Simulation summary

isolated slab with 5 metal-atom layers built from bulk P21/c ZrO2 in the (011) orientation, bare surfaces; r2SCAN+rVV10 (remark: not checked against measurements); mean cation Bader charge in cation layer 1 (counted from the face with the higher vacuum level) 2.58 e; mean cation Bader charge in cation layer 2 (counted from the face with the higher vacuum level) 2.66 e; mean cation Bader charge in cation layer 3 (counted from the face with the higher vacuum level) 2.67 e; mean cation Bader charge in cation layer 4 (counted from the face with the higher vacuum level) 2.66 e; mean cation Bader charge in cation layer 5 (counted from the face with the higher vacuum level) 2.60 e